formula & symmetry & functional & result & experiment \\
\hline
Al1 Ni1 O8 W2 & P1 & r2SCAN+U shifted to the HSE06 gap & RI at 589 nm (vibration direction 36° from b) 2.21; n (λ = 589 nm, E at 36° to a) 2.39; 589 nm index of refraction with vibration direction nearly normal to (001) 2.46 & - \\
RbNdMnTe3 & Cmcm & r2SCAN+rVV10 shifted to the HSE06 gap & a-axis refractive index at 589 nm 3.08; index of refraction for b-polarized light (589 nm) 2.64; n (E ∥ c, λ = 589 nm) 3.10 & - \\
Ag1 Cl8 Co2 K3 & P-3m1 & r2SCAN+U+rVV10 shifted to the HSE06 gap & refractive index at 589 nm (E ⊥ c) 1.70; n (E ∥ c, λ = 589 nm) 1.74 & - \\
Na1 Pm1 S2 & R-3m & r2SCAN shifted to the HSE06 gap & refractive index at 589 nm (E ⊥ c) 2.40; n (E ∥ c, λ = 589 nm) 2.25 & - \\
Eu1 K1 O9 P3 & P-6c2 & r2SCAN shifted to the HSE06 gap & refractive index at 589 nm (E ⊥ c) 1.53; n (E ∥ c, λ = 589 nm) 1.57 & - \\
C₁₂H₁₃NO₄S & P-1 & r2SCAN+rVV10 shifted to the HSE06 gap & RI at 589 nm (vibration direction 33° from b) 1.59; n (λ = 589 nm, E at 12° to c) 1.83; n (λ = 589 nm, E at 35° to a) 1.97 & - \\
Cl8 Pb1 Rb3 Tl3 & R-3m & r2SCAN+rVV10 shifted to the HSE06 gap & refractive index at 589 nm (E ⊥ c) 1.83; n (E ∥ c, λ = 589 nm) 1.82 & - \\
CaI₂·2H₂O & C2/m & r2SCAN+rVV10 shifted to the HSE06 gap & index of refraction for b-polarized light (589 nm) 1.74; n (λ = 589 nm, E at 39° to c) 1.78; n (λ = 589 nm, E at 47° to a) 1.87 & - \\
Ca1 F5 Sb1 & Cc & r2SCAN shifted to the HSE06 gap & n (λ = 589 nm, E at 28° to c) 1.53; n (λ = 589 nm, E at 47° to a) 1.59; index of refraction for b-polarized light (589 nm) 1.60 & - \\
Cu3 Dy1 O8 Pb2 Sr2 & P4/mmm & r2SCAN shifted to the HSE06 gap & refractive index at 589 nm (E ⊥ c) 2.81; n (E ∥ c, λ = 589 nm) 2.50 & - \\
Ag2 S1 & Cmcm & r2SCAN shifted to the HSE06 gap & a-axis refractive index at 589 nm 3.28; index of refraction for b-polarized light (589 nm) 3.13; n (E ∥ c, λ = 589 nm) 2.89 & Ag2 S1 (P21/c): refractive index 3.55 (at 589 nm, only one index listed) \\
As2 Ba2 Be1 & Ibam & r2SCAN+rVV10 shifted to the HSE06 gap & a-axis refractive index at 589 nm 3.51; index of refraction for b-polarized light (589 nm) 3.55; n (E ∥ c, λ = 589 nm) 3.66 & - \\
Ba2 Mn1 O8 P2 & P2₁/c & r2SCAN+U shifted to the HSE06 gap & index of refraction for b-polarized light (589 nm) 1.69; principal refractive index at 589 nm (axis close to the bc-plane normal) 1.70; n (λ = 589 nm, E at 7° to c) 1.70 & - \\
Ba2CaCu2ZnO6 & P4/mmm & r2SCAN shifted to the HSE06 gap & refractive index at 589 nm (E ⊥ c) 2.91; n (E ∥ c, λ = 589 nm) 2.08 & - \\
Cu1 O3 V1 & Cm & r2SCAN shifted to the HSE06 gap & n (E ∥ c, λ = 589 nm) 3.03; index of refraction for b-polarized light (589 nm) 3.44; n(589 nm) for E ⊥ bc 4.23 & - \\
Bi1 Ga1 Mn1 O5 & Pbam & r2SCAN+U shifted to the HSE06 gap & a-axis refractive index at 589 nm 2.47; index of refraction for b-polarized light (589 nm) 2.58; n (E ∥ c, λ = 589 nm) 2.56 & - \\